Calculated properties

Within transition-state theory on PBE0-D3(BJ), the gas-phase reaction Ga(NEt2)3 + H2O → Ga(NEt2)2(OH) + HNEt2 (remark: not checked against measurements; the saddle lies below the separated products; the reactants first form a complex; the barrier from the reactants' complex may be much higher) is found to have a log10(k_obs/s⁻¹) under pseudo-first-order conditions, 100 Pa co-reactant, 200 °C of 4.8, a log10(k_obs/s⁻¹) under pseudo-first-order conditions, 100 Pa co-reactant, 300 °C of 4.2 and a log10(k_obs/s⁻¹) under pseudo-first-order conditions, 100 Pa co-reactant, 400 °C of 3.9.

Within transition-state theory on PBE0-D3(BJ), the gas-phase reaction SiH3Me + NH3 → SiH3(NH2) + CH4 (remark: not checked against measurements; the barrier from the reactants' complex may be much higher) is found to have a log10(k_obs/s⁻¹) under pseudo-first-order conditions, 100 Pa co-reactant, 200 °C of -18.3, a log10(k_obs/s⁻¹) under pseudo-first-order conditions, 100 Pa co-reactant, 300 °C of -14.6 and a log10(k_obs/s⁻¹) under pseudo-first-order conditions, 100 Pa co-reactant, 400 °C of -11.9.

the gas-phase reaction SiMe2Cl2 + HF → SiMe2FCl + HCl was studied in transition-state theory on ωB97M(2)//PBE0-D3(BJ) (remark: not checked against measurements; the barrier from the reactants' complex may be much higher), where its log10(k_obs/s⁻¹) under pseudo-first-order conditions, 100 Pa co-reactant, 200 °C equals -10.0, its log10(k_obs/s⁻¹) under pseudo-first-order conditions, 100 Pa co-reactant, 300 °C equals -7.8 and its log10(k_obs/s⁻¹) under pseudo-first-order conditions, 100 Pa co-reactant, 400 °C equals -6.2.

the gas-phase reaction GaBr3 + H2O → GaBr2(OH) + HBr was studied in transition-state theory on CCSD(T)//ωB97M-V (remark: not checked against measurements; the saddle lies below the separated products; the barrier from the reactants' complex may be much higher), where its log10(k_obs/s⁻¹) under pseudo-first-order conditions, 100 Pa co-reactant, 200 °C equals -1.6, its log10(k_obs/s⁻¹) under pseudo-first-order conditions, 100 Pa co-reactant, 300 °C equals -0.7 and its log10(k_obs/s⁻¹) under pseudo-first-order conditions, 100 Pa co-reactant, 400 °C equals -0.1.

the gas-phase reaction Si(nPr)Cl3 + NH3 → Si(nPr)Cl2(NH2) + HCl was studied in transition-state theory on ωB97M(2)//PBE0-D3(BJ) (remark: not checked against measurements; the barrier from the reactants' complex may be much higher), where its log10(k_obs/s⁻¹) under pseudo-first-order conditions, 100 Pa co-reactant, 200 °C equals -4.4, its log10(k_obs/s⁻¹) under pseudo-first-order conditions, 100 Pa co-reactant, 300 °C equals -3.3 and its log10(k_obs/s⁻¹) under pseudo-first-order conditions, 100 Pa co-reactant, 400 °C equals -2.5.

the gas-phase reaction ZrBr4 + H2S → ZrBr3(SH) + HBr was studied in transition-state theory on CCSD(T)//PBE0-D3(BJ) (remark: not checked against measurements; the barrier from the reactants' complex may be much higher), where its log10(k_obs/s⁻¹) under pseudo-first-order conditions, 100 Pa co-reactant, 200 °C equals -4.4, its log10(k_obs/s⁻¹) under pseudo-first-order conditions, 100 Pa co-reactant, 300 °C equals -3.1 and its log10(k_obs/s⁻¹) under pseudo-first-order conditions, 100 Pa co-reactant, 400 °C equals -2.1.

Within transition-state theory on r2SCAN-D4//PBE0-D3(BJ), the gas-phase reaction SiH(NMe2)3 + HF → SiF(NMe2)3 + H2 (remark: not checked against measurements; the barrier from the reactants' complex may be much higher) is found to have a log10(k_obs/s⁻¹) under pseudo-first-order conditions, 100 Pa co-reactant, 200 °C of -7.4, a log10(k_obs/s⁻¹) under pseudo-first-order conditions, 100 Pa co-reactant, 300 °C of -5.7 and a log10(k_obs/s⁻¹) under pseudo-first-order conditions, 100 Pa co-reactant, 400 °C of -4.4.

Within transition-state theory on ωB97M-V//PBE0-D3(BJ), the gas-phase reaction IrCl3 + NH3 → IrCl2(NH2) + HCl (remark: not checked against measurements; the products need a change of spin; the barrier from the reactants' complex may be much higher) is found to have a log10(k_obs/s⁻¹) under pseudo-first-order conditions, 100 Pa co-reactant, 200 °C of 2.2, a log10(k_obs/s⁻¹) under pseudo-first-order conditions, 100 Pa co-reactant, 300 °C of 2.4 and a log10(k_obs/s⁻¹) under pseudo-first-order conditions, 100 Pa co-reactant, 400 °C of 2.5.